Relaxed structures from a DFT study of Ni on Ga's site at the As core of the 90° Shockley partial in GaAs (F-43m)

They can include metastable forms and reference structures, such as a clean host or a free molecule. Learned potentials proposed many of the starting structures, and made any amorphous part.

The defect in the dipole's cell (As288Ga287Ni, charge -1, net moment 2 μB), relaxed in r2SCAN:
576
Lattice="19.6274 -19.6999 0.0151 21.968 19.6999 -0.0305 0 0 16.0337" pbc="T T T"
Ga 22.721 -15.997 0.009
As 22.623 -13.54 0.007
Ga 18 -12.71 0.009
As 10.982 -10.249 0.017
As 17.97 -10.249 0.007
As 24.879 -10.235 0.001
Ga 20.29 -9.433 0.006
As 20.327 -6.974 0.008
As 27.203 -6.986 0.002
Ga 29.504 -6.187 0.023
Ga 8.595 -6.115 0.015
Ga 15.704 -6.138 0
Ga 22.645 -6.15 0.006
As 36.211 -3.783 -0.005
As 8.502 -3.658 0.016
As 22.77 -3.691 0.005
As 29.561 -3.735 0.023
Ga 3.807 -2.866 0.013
Ga 18.192 -2.867 0.002
Ga 25.092 -2.858 0.004
As 18.537 -0.423 0.002
Ga 1.101 0.415 0.021
As 35.437 2.837 0.002
As 21.148 2.87 -0.002
As 14.361 3.001 -0.008
Ga 23.483 3.703 -0.002
Ga 37.747 3.711 -0.017
Ga 16.644 3.752 0.001
As 30.61 6.096 0.025
As 16.712 6.188 0.007
As 23.587 6.16 -0.002
Ga 19.006 6.992 -0.001
Ga 25.921 6.969 0.003
Ga 32.939 6.96 -0.002
As 12.132 9.415 -0.009
As 19.023 9.439 0.004
As 25.95 9.433 -0.003
Ga 14.426 10.218 0.03
Ga 21.32 10.265 -0.006
Ga 28.276 10.257 0.008
As 21.278 12.72 -0.01
As 28.247 12.724 -0.008
Ga 16.678 13.476 -0.007
Ga 23.581 13.543 -0.013
As 23.47 15.998 -0.023
Ga 18.835 16.803 -0.019
As 3.444 -0.416 0.077
Ga 7.907 0.398 0.057
Ga 30.626 3.6 0.108
As 14.394 12.658 0.076
Ga 31.857 -2.942 0.215
Ga 13.889 0.619 0.27
As 32.329 -0.534 0.734
Ga 11.645 0.609 1.303
As 34.67 -0.593 1.725
Ga 12.178 -6.049 1.942
As 12.241 -3.566 1.852
Ga 24.337 0.42 1.936
As 10.971 2.932 1.896
Ga 8.704 7.014 1.946
As 16.977 -16.815 2.006
Ga 19.281 -15.986 2.013
As 19.169 -13.533 2.01
As 26.046 -13.505 1.989
Ga 14.467 -12.745 2.012
Ga 21.475 -12.715 2.009
As 14.467 -10.261 2.006
As 21.441 -10.259 2.008
As 28.307 -10.255 1.991
Ga 30.615 -9.498 2.004
Ga 9.818 -9.389 2.026
Ga 16.8 -9.432 2.013
Ga 23.743 -9.43 2.008
As 30.602 -7.071 2.013
As 16.841 -6.964 2.019
As 23.774 -6.978 2.008
As 9.829 -6.896 2.014
Ga 19.178 -6.151 2.013
Ga 26.08 -6.164 2.005
As 5.023 -3.67 2.025
As 19.307 -3.691 2.018
As 26.18 -3.711 2.003
Ga 35.07 -3.007 2.006
Ga 21.645 -2.857 2.004
Ga 28.478 -2.879 2.02
Ga 14.685 -2.807 1.98
As 28.968 -0.464 1.984
As 21.977 -0.41 1.986
Ga 17.504 0.412 2.033
Ga 39.26 0.43 1.971
As 4.238 2.872 1.998
As 17.72 2.87 2.005
As 24.649 2.869 1.988
Ga 34.092 3.564 1.994
Ga 20.024 3.698 2.005
Ga 27.033 3.655 1.998
Ga 6.492 3.754 1.96
Ga 13.214 3.821 1.97
As 27.098 6.13 1.999
As 34.103 6.074 1.987
As 13.271 6.24 2.003
As 20.131 6.154 2.003
Ga 29.449 6.934 2.036
Ga 15.575 6.989 2.011
Ga 22.44 6.985 2.002
As 15.579 9.425 2.027
As 22.473 9.444 2
As 29.466 9.426 2.011
Ga 17.869 10.245 2.008
Ga 24.789 10.268 2
As 17.826 12.692 2.006
As 24.76 12.73 1.994
Ga 20.111 13.527 1.995
Ga 27.079 13.568 1.999
As 19.998 15.98 1.983
Ga 22.278 16.817 1.979
As 21.95 19.273 1.983
Ga 32.876 -6.259 2.116
Ga 7.344 -2.792 2.062
As 15.213 -0.397 2.061
Ga 4.645 0.422 2.064
As 31.73 2.64 2.096
As 32.816 -3.827 2.249
As 7.03 -0.338 2.202
Ni 31.166 0.317 2.545
As 11.757 -0.36 3.633
Ga 11.191 -2.749 3.912
As 38.058 -0.425 3.912
Ga 27.691 0.376 3.873
Ga 35.661 0.415 3.854
Ga 9.859 3.802 3.925
As 9.847 6.234 3.943
As 20.437 -16.824 4.015
Ga 22.729 -15.996 4.02
As 15.673 -13.544 4.01
As 22.619 -13.545 4.014
Ga 17.995 -12.72 4.012
Ga 24.91 -12.721 4.008
As 10.982 -10.264 4.022
As 17.971 -10.26 4.012
As 24.866 -10.275 4.009
Ga 27.161 -9.473 4
Ga 13.303 -9.388 4.002
Ga 20.29 -9.441 4.011
As 20.328 -6.984 4.011
As 27.161 -7.04 4.009
As 13.324 -6.898 3.982
Ga 29.468 -6.315 4.017
Ga 22.641 -6.153 4.008
Ga 15.68 -6.108 4.02
Ga 8.673 -6.001 4.025
As 29.452 -3.904 4.006
As 36.221 -3.757 4.021
As 22.762 -3.699 4.004
As 15.779 -3.642 4.03
As 8.699 -3.493 4.03
Ga 3.781 -2.878 4.017
Ga 25.077 -2.872 3.997
Ga 18.162 -2.848 4.019
As 3.44 -0.423 4.016
As 25.368 -0.425 3.967
Ga 1.121 0.419 3.993
Ga 14.056 0.397 4.048
Ga 20.877 0.419 4.023
As 28.169 2.809 4.021
As 14.287 2.871 3.958
As 21.16 2.871 4.004
As 35.4 2.862 3.973
As 7.575 2.998 3.989
Ga 16.583 3.685 4.003
Ga 23.496 3.698 3.993
Ga 37.737 3.695 3.971
As 16.682 6.14 4.013
As 23.601 6.161 3.999
Ga 32.937 6.938 3.996
Ga 12.137 7.021 4.004
Ga 18.982 6.962 4.006
Ga 25.935 6.98 3.997
As 12.128 9.448 4.011
As 19.01 9.415 4.007
As 25.973 9.453 3.999
Ga 14.435 10.208 4.036
Ga 21.308 10.25 4.004
Ga 28.305 10.296 4.005
As 21.269 12.706 3.998
As 28.307 12.783 3.997
Ga 16.679 13.494 4.015
Ga 23.57 13.531 3.995
As 23.452 15.986 3.985
Ga 18.837 16.825 3.976
As 18.526 -0.405 4.077
Ga 30.608 3.543 4.072
As 30.608 6.061 4.054
As 14.412 12.638 4.072
Ga 31.641 -2.973 4.271
Ga 8.07 0.608 4.288
As 31.081 -0.576 4.77
Ga 10.31 0.6 5.327
As 28.811 -0.633 5.795
As 34.758 -0.478 5.916
Ga 39.239 0.418 5.921
As 10.942 2.923 5.906
As 16.953 -16.825 6.009
Ga 19.265 -15.999 6.017
As 19.159 -13.543 6.02
As 26.044 -13.504 6.026
Ga 14.502 -12.706 6.014
Ga 21.467 -12.726 6.02
As 21.43 -10.27 6.019
As 28.309 -10.259 6.004
As 14.483 -10.236 6.003
Ga 30.609 -9.479 6.032
Ga 9.818 -9.396 6.025
Ga 16.814 -9.425 6.014
Ga 23.731 -9.446 6.012
As 30.602 -7.051 6.041
As 16.854 -6.964 6.01
As 23.751 -6.998 6.015
As 9.828 -6.903 6.026
Ga 19.188 -6.152 6.014
Ga 26.055 -6.205 6.014
Ga 12.174 -6.052 6.006
As 26.115 -3.763 6.016
As 4.998 -3.701 6.013
As 19.318 -3.697 6.01
As 12.228 -3.564 6.005
Ga 28.411 -3.032 5.997
Ga 21.655 -2.864 6.01
Ga 35.069 -2.937 6.014
Ga 7.305 -2.811 6.013
As 21.995 -0.418 6.017
Ga 24.32 0.432 5.989
As 4.233 2.876 6.012
As 17.699 2.866 6.013
As 24.63 2.878 6.006
Ga 13.233 3.715 5.971
Ga 20.018 3.686 6.005
Ga 26.994 3.685 5.989
Ga 34.227 3.678 6.024
Ga 6.498 3.755 6.019
As 20.125 6.146 6.009
As 34.151 6.146 6.002
As 13.257 6.164 5.992
As 27.084 6.15 6.009
Ga 8.709 7.003 5.964
Ga 15.555 6.963 6.017
Ga 22.439 6.973 6.003
Ga 29.433 6.952 6.028
As 15.571 9.406 6.036
As 22.47 9.432 6.005
As 29.461 9.437 6.014
Ga 17.866 10.225 6.01
Ga 24.786 10.253 6.002
As 17.833 12.671 6.006
As 24.75 12.714 5.997
Ga 20.111 13.531 6
Ga 27.066 13.544 5.994
As 19.998 15.988 5.984
Ga 22.281 16.825 5.987
As 21.968 19.285 5.962
Ga 32.896 -6.279 6.092
Ga 14.641 -2.78 6.057
As 6.749 -0.401 6.093
Ga 4.468 0.413 6.053
Ga 17.328 0.42 6.073
As 31.908 2.806 6.14
As 32.859 -3.849 6.169
As 14.933 -0.33 6.198
Ga 32.515 0.409 6.46
As 10.199 -0.387 7.637
Ga 10.814 -2.775 7.912
As 25.496 -0.421 7.948
Ga 27.889 0.406 7.902
Ga 35.917 0.386 7.87
Ga 9.874 3.77 7.926
As 20.429 -16.827 8.023
Ga 22.72 -15.998 8.025
As 15.677 -13.533 8.023
As 22.623 -13.541 8.023
Ga 17.998 -12.712 8.026
Ga 24.905 -12.68 8.017
As 10.98 -10.254 8.034
As 17.968 -10.251 8.024
As 24.878 -10.237 8.018
Ga 13.313 -9.416 8.012
Ga 20.288 -9.435 8.023
Ga 27.183 -9.436 8.008
As 20.323 -6.976 8.024
As 27.201 -6.99 8.019
As 13.354 -6.942 7.989
Ga 22.64 -6.152 8.022
Ga 29.506 -6.199 8.04
Ga 8.595 -6.116 8.031
Ga 15.703 -6.139 8.017
As 36.222 -3.793 8.001
As 8.502 -3.659 8.032
As 15.832 -3.682 8.013
As 22.76 -3.693 8.022
As 29.56 -3.745 8.034
Ga 3.807 -2.867 8.029
Ga 18.192 -2.867 8.019
Ga 25.08 -2.863 8.015
As 18.538 -0.423 8.018
As 38.218 -0.437 7.961
Ga 1.102 0.414 8.034
Ga 20.862 0.42 8.001
As 28.187 2.848 7.982
As 35.442 2.824 8.011
As 7.63 2.879 7.999
As 21.147 2.87 8.013
As 14.362 3.001 8.009
Ga 23.482 3.702 8.008
Ga 37.751 3.708 8
Ga 16.644 3.752 8.017
As 30.603 6.099 8.039
As 9.841 6.204 7.963
As 16.711 6.188 8.023
As 23.587 6.159 8.013
Ga 12.139 6.981 7.994
Ga 19.006 6.992 8.015
Ga 25.919 6.969 8.014
Ga 32.939 6.953 8.008
As 12.133 9.411 8.006
As 19.022 9.439 8.018
As 25.949 9.432 8.012
Ga 14.428 10.209 8.043
Ga 21.32 10.264 8.009
Ga 28.276 10.254 8.019
As 21.277 12.719 8.005
As 28.247 12.721 8.006
Ga 16.683 13.467 8.006
Ga 23.581 13.541 8.002
As 23.469 15.997 7.992
Ga 18.843 16.799 7.994
As 3.445 -0.417 8.092
Ga 7.907 0.398 8.074
Ga 30.592 3.61 8.084
As 14.4 12.646 8.084
Ga 31.872 -3.013 8.232
Ga 13.891 0.618 8.286
As 32.432 -0.628 8.749
Ga 11.645 0.608 9.32
As 34.726 -0.617 9.76
As 12.242 -3.566 9.868
As 10.971 2.931 9.912
As 16.981 -16.817 10.023
Ga 19.285 -15.987 10.029
As 19.17 -13.534 10.027
As 26.046 -13.507 10.006
Ga 14.469 -12.746 10.029
Ga 21.475 -12.716 10.026
As 14.466 -10.262 10.024
As 21.44 -10.26 10.024
As 28.306 -10.259 10.008
Ga 30.615 -9.507 10.021
Ga 9.818 -9.389 10.042
Ga 16.8 -9.433 10.03
Ga 23.742 -9.433 10.025
As 30.605 -7.082 10.029
As 16.84 -6.964 10.036
As 23.769 -6.981 10.024
As 9.829 -6.896 10.031
Ga 19.177 -6.152 10.03
Ga 26.075 -6.173 10.021
Ga 12.178 -6.049 9.959
As 5.022 -3.672 10.041
As 19.305 -3.691 10.036
As 26.166 -3.717 10.018
Ga 35.103 -3.036 10.025
Ga 21.642 -2.858 10.023
Ga 28.472 -2.932 10.035
Ga 14.686 -2.807 9.997
As 28.786 -0.475 9.971
As 21.972 -0.41 10.007
Ga 24.327 0.424 9.956
Ga 39.269 0.429 9.982
As 4.237 2.87 10.015
As 17.72 2.871 10.023
As 24.641 2.872 10.006
Ga 34.152 3.568 10.017
Ga 20.026 3.697 10.022
Ga 27.018 3.664 10.013
Ga 6.491 3.752 9.977
Ga 13.214 3.82 9.987
As 27.091 6.136 10.016
As 34.1 6.072 10.006
As 13.271 6.239 10.02
As 20.131 6.154 10.02
Ga 29.44 6.941 10.05
Ga 8.704 7.011 9.963
Ga 15.575 6.987 10.028
Ga 22.441 6.984 10.019
As 15.58 9.422 10.044
As 22.473 9.443 10.017
As 29.464 9.43 10.026
Ga 17.87 10.242 10.025
Ga 24.789 10.267 10.016
As 17.828 12.689 10.023
As 24.76 12.729 10.011
Ga 20.113 13.524 10.012
Ga 27.079 13.566 10.014
As 20.001 15.977 9.998
Ga 22.28 16.815 9.995
As 21.956 19.272 9.998
Ga 32.889 -6.3 10.134
Ga 7.343 -2.792 10.079
As 15.214 -0.397 10.078
Ga 4.645 0.421 10.081
Ga 17.506 0.412 10.05
As 31.706 2.77 10.144
As 7.029 -0.339 10.219
As 32.852 -3.872 10.257
Ga 31.032 0.392 10.472
As 11.757 -0.36 11.65
Ga 11.191 -2.749 11.929
As 38.078 -0.429 11.927
Ga 27.657 0.401 11.935
Ga 35.695 0.413 11.892
Ga 9.858 3.801 11.941
As 20.438 -16.825 12.033
Ga 22.73 -15.996 12.037
As 15.676 -13.543 12.028
As 22.619 -13.545 12.031
Ga 17.998 -12.719 12.029
Ga 24.91 -12.722 12.025
As 10.982 -10.26 12.039
As 17.972 -10.259 12.029
As 24.866 -10.276 12.026
Ga 27.161 -9.476 12.017
Ga 13.304 -9.386 12.02
Ga 20.291 -9.44 12.028
As 20.328 -6.983 12.028
As 27.158 -7.043 12.026
As 13.324 -6.896 11.999
Ga 29.468 -6.329 12.032
Ga 22.642 -6.152 12.026
Ga 15.681 -6.108 12.038
Ga 8.673 -6.001 12.042
As 29.459 -3.916 12.024
As 36.233 -3.768 12.05
As 22.762 -3.697 12.023
As 15.779 -3.641 12.048
As 8.698 -3.492 12.046
Ga 3.781 -2.88 12.034
Ga 25.078 -2.874 12.02
Ga 18.162 -2.847 12.038
As 3.44 -0.424 12.033
As 25.353 -0.421 11.996
Ga 1.121 0.419 12.01
Ga 20.88 0.42 12.047
As 28.156 2.827 12.042
As 14.287 2.871 11.975
As 21.16 2.872 12.023
As 35.416 2.857 12.004
As 7.574 2.997 12.006
Ga 16.583 3.685 12.021
Ga 23.496 3.699 12.017
Ga 37.751 3.698 11.989
As 16.682 6.141 12.031
As 9.847 6.233 11.96
As 23.6 6.162 12.019
Ga 32.942 6.944 12.021
Ga 12.137 7.018 12.022
Ga 18.983 6.962 12.024
Ga 25.933 6.981 12.02
As 12.129 9.445 12.03
As 19.01 9.415 12.025
As 25.972 9.454 12.017
Ga 21.308 10.25 12.022
Ga 28.303 10.298 12.024
As 21.269 12.706 12.017
As 28.306 12.784 12.014
Ga 16.685 13.484 12.036
Ga 23.571 13.53 12.012
As 23.452 15.985 12.003
Ga 18.846 16.819 11.996
As 18.528 -0.405 12.096
Ga 14.056 0.398 12.065
Ga 30.58 3.611 12.145
As 30.598 6.099 12.082
Ga 14.437 10.199 12.058
As 14.418 12.627 12.101
Ga 31.67 -3.04 12.262
Ga 8.07 0.607 12.305
As 31.157 -0.637 12.782
Ga 10.309 0.599 13.344
As 28.864 -0.616 13.797
As 34.777 -0.477 13.933
Ga 39.243 0.419 13.946
As 10.942 2.923 13.923
As 16.957 -16.824 14.03
Ga 19.268 -15.998 14.035
As 19.161 -13.541 14.037
As 26.045 -13.504 14.043
Ga 14.506 -12.702 14.032
Ga 21.469 -12.724 14.037
As 21.432 -10.267 14.035
As 28.309 -10.258 14.021
As 14.485 -10.233 14.02
Ga 30.61 -9.478 14.05
Ga 9.818 -9.392 14.044
Ga 16.816 -9.423 14.031
Ga 23.734 -9.442 14.029
As 16.856 -6.963 14.027
As 23.757 -6.993 14.032
As 9.828 -6.9 14.043
Ga 19.19 -6.15 14.032
Ga 26.062 -6.197 14.031
Ga 12.175 -6.05 14.023
As 26.13 -3.752 14.033
As 4.998 -3.701 14.03
As 19.32 -3.695 14.028
As 12.228 -3.563 14.022
Ga 28.432 -3.021 14.013
Ga 21.658 -2.862 14.031
Ga 35.07 -2.937 14.033
Ga 7.304 -2.811 14.03
As 22.001 -0.417 14.041
Ga 24.329 0.433 14.033
As 4.233 2.876 14.029
As 17.698 2.866 14.03
As 24.632 2.88 14.03
Ga 13.233 3.715 13.989
Ga 20.018 3.687 14.024
Ga 26.995 3.684 14.033
Ga 34.231 3.686 14.047
Ga 6.498 3.755 14.036
As 20.125 6.147 14.027
As 13.257 6.164 14.01
As 27.085 6.151 14.032
As 34.154 6.153 14.023
Ga 8.709 7.003 13.981
Ga 15.555 6.963 14.037
Ga 22.439 6.974 14.023
As 22.47 9.433 14.023
As 29.459 9.447 14.036
Ga 17.866 10.225 14.031
Ga 24.786 10.254 14.021
As 17.834 12.671 14.031
As 24.75 12.714 14.015
Ga 20.112 13.53 14.019
Ga 27.066 13.545 14.012
As 19.998 15.988 14.008
Ga 22.281 16.825 14.007
As 21.97 19.285 13.982
As 30.602 -7.049 14.061
Ga 32.895 -6.274 14.114
Ga 14.641 -2.779 14.074
As 6.749 -0.401 14.111
Ga 4.467 0.413 14.071
Ga 17.327 0.42 14.091
Ga 29.428 6.966 14.065
As 15.572 9.406 14.06
As 32.856 -3.843 14.202
As 14.933 -0.33 14.215
As 31.909 2.822 14.153
Ga 32.55 0.434 14.482
As 10.198 -0.386 15.654
Ga 10.815 -2.774 15.93
Ga 35.91 0.399 15.899
Ga 9.874 3.772 15.943
As 20.429 -16.826 16.042
As 15.679 -13.53 16.04
Ga 24.906 -12.679 16.034
Ga 13.314 -9.414 16.029
Ga 27.183 -9.433 16.024
As 13.355 -6.94 16.006
As 15.832 -3.681 16.029
As 25.539 -0.423 15.973
As 38.211 -0.433 15.982
Ga 20.86 0.421 16.02
Ga 27.965 0.389 15.991
As 28.213 2.842 16.006
As 7.63 2.88 16.016
As 9.842 6.206 15.98
Ga 12.139 6.984 16.012
